First-principles data

When an O atom (bonded to 2 In and 2 Zn; 2.97 Å from the defect) at an O vacancy holding one H (charge -1; as H on metal; the missing O was bonded to 1 In, 1 Ga and 1 Zn; nearest metals In at 1.8 Å, Zn at 1.9 Å, Ga at 2.1 Å, In at 2.7 Å and In at 3.5 Å) in glassy InGaZnO₄ is calculated with DFT-r2SCAN (remark: such values missed their lab check; a learned potential made the glass; it may ionize in a larger cell; metals trap two of the electrons, and in HSE06 such forms are almost never as stable as charge +1), the ¹⁷O quadrupolar coupling constant C_Q is -2.88 MHz and the ηQ is 0.48.
We ran HSE06 on r2SCAN geometries on an O atom (bonded to 3 In; to 3 In and 1 Zn without the defect; 2.95 Å from the defect) at an O vacancy holding two H (charge 0; as two H on metals; the missing O was bonded to 2 In and 1 Zn; nearest metals Zn at 1.9 Å, In at 2.0 Å, In at 2.1 Å, In at 3.1 Å and In at 3.4 Å) in a-In-Zn-O (cation ratio In:Zn = 1:1) (remark: such values missed their lab check; a learned potential made the glass; includes a lasting rearrangement of the glass) and found that its ¹⁷O quadrupolar coupling constant C_Q is 5.51 MHz.
When an O atom (bonded to 2 In and 2 Zn at 1.97 to 2.29 Å) in amorphous In-Ga-Zn oxide (In:Ga:Zn = 2:1:2) (defect-free, quenched sample 4) is calculated with DFT-r2SCAN (remark: such values missed their lab check; a learned potential made the glass), the ¹⁷O quadrupolar coupling constant C_Q is 2.46 MHz and the ηQ is 0.67.
When an O atom (bonded to 1 In and 2 Zn; to 2 In and 2 Zn without the defect; 2.81 Å from the defect) at interstitial H (charge -1; as a hydroxyl; nearest metals Zn at 2.4 Å, Zn at 2.5 Å, In at 2.5 Å, In at 2.9 Å and In at 3.3 Å) in amorphous In-Ga-Zn-O (In:Ga:Zn = 5:1:3) is calculated with LAK on r2SCAN geometries (remark: such values missed their lab check; a learned potential made the glass; it may ionize in a larger cell; metals trap two of the electrons, and in HSE06 such forms are almost never as stable as charge +1; includes a lasting rearrangement of the glass), the ¹⁷O quadrupolar coupling constant C_Q is -2.95 MHz.
We ran LAK on r2SCAN geometries on an O atom (bonded to 2 In, 1 Ga and 1 Zn; 3.75 Å from the defect) at interstitial H (charge +1; as a hydroxyl; nearest metals Ga at 2.4 Å, In at 2.6 Å, In at 2.6 Å, Zn at 2.7 Å and Zn at 2.9 Å) in amorphous In-Ga-Zn-O (In:Ga:Zn = 1:3:6) (remark: such values missed their lab check; a learned potential made the glass) and found that its ¹⁷O quadrupolar coupling constant C_Q is 4.92 MHz.
We ran DFT-r2SCAN on an O atom (neighbours Zn at 1.86 Å (which has 4 O), Zn at 1.90 Å (4 O), Zn at 1.93 Å (4 O); 2.78 Å from the defect) at an O vacancy holding one H (charge -1; as H on metal; the missing O was bonded to 4 Zn; nearest metals Zn at 1.8 Å, Zn at 1.8 Å, Zn at 2.2 Å, Zn at 2.7 Å and Zn at 3.3 Å) in amorphous Ga-Zn oxide (Ga:Zn = 1:5) (remark: such values missed their lab check; a learned potential made the glass; metals trap two of the electrons, and in HSE06 such forms are almost never as stable as charge +1) and found that its ¹⁷O quadrupolar coupling constant C_Q is 4.04 MHz and its ηQ is 0.46.
We ran DFT-r2SCAN on an O atom (bonded to 3 In and 1 Zn at 2.12 to 2.23 Å) in amorphous In-Ga-Zn-O (In:Ga:Zn = 3:1:1) (pristine structure from quench run 1) (remark: such values missed their lab check; a learned potential made the glass) and found that its ¹⁷O quadrupolar coupling constant C_Q is -2.05 MHz and its ηQ is 0.41.
We ran HSE06 on r2SCAN geometries on an O atom (bonded to 2 In and 1 Ga at 1.82 to 2.17 Å) in amorphous In-Ga-Zn-O (In:Ga:Zn = 2:2:1) (pristine structure from quench run 7) (remark: such values missed their lab check; a learned potential made the glass) and found that its ¹⁷O quadrupolar coupling constant C_Q is 4.77 MHz.
We ran HSE06 on r2SCAN geometries on an O atom (bonded to 3 Ga; 3.29 Å from the defect) at an O vacancy (charge +2; the missing O was bonded to 2 Ga; nearest metals Ga at 2.4 Å, Ga at 2.7 Å, Ga at 3.0 Å, Ga at 3.3 Å and Ga at 3.5 Å) in glassy Ga₂O₃ (remark: such values missed their lab check; a learned potential made the glass) and found that its ¹⁷O quadrupolar coupling constant C_Q is 5.99 MHz.
We ran HSE06 on r2SCAN geometries on an O atom (neighbours Ga at 1.89 Å (which has 4 O), Ga at 1.98 Å (4 O), Ga at 1.98 Å (4 O), In at 2.57 Å (5 O); 2.51 Å from the defect) at an O vacancy (charge +2; the missing O was bonded to 2 In and 1 Ga; nearest metals Ga at 2.2 Å, In at 2.5 Å, In at 2.6 Å, Ga at 3.1 Å and In at 3.4 Å) in amorphous In-Ga-Zn-O (In:Ga:Zn = 1:4:1) (remark: such values missed their lab check; a learned potential made the glass) and found that its ¹⁷O quadrupolar coupling constant C_Q is 3.63 MHz and its ηQ is 0.50.
When an O atom (bonded to 4 In; 3.42 Å from the defect) at interstitial H (charge -1; as a hydroxyl; nearest metals In at 2.3 Å, Zn at 2.3 Å, In at 2.4 Å, In at 2.5 Å and In at 2.9 Å) in a-In-Zn-O (cation ratio In:Zn = 2:1) is calculated with DFT-r2SCAN (remark: such values missed their lab check; a learned potential made the glass; it may ionize in a larger cell; metals trap two of the electrons, and in HSE06 such forms are almost never as stable as charge +1; includes a lasting rearrangement of the glass), the ¹⁷O quadrupolar coupling constant C_Q is -2.38 MHz and the ηQ is 0.10.